[PET-OMAD-S (machine-learned potential)] Sn3SbBi3 in P-1, neutral Sn vacancy defect (VSn) (site 2 of 3), 28-atom cell, from the pure elements: formation energy = 0.7 eV
[hybrid DFT (HSE06)] Ni2Cu7 (10-10) surface in P-31m, 3.7 Å film (remark: doubtful): work function = 4.2 eV
[TASK] Al2Ge2O7 (010) surface in P21/c, 9.6 Å film: electron affinity = 3.2 eV
[hybrid DFT (HSE06)] GeSiO4 in Cmmm, (010) surface, 12.3 Å film: mean distance to the nearest neighbour = 1.785 Å, distance between the film's outermost nuclei = 11.57 Å, shortest distance between two atoms = 1.685 Å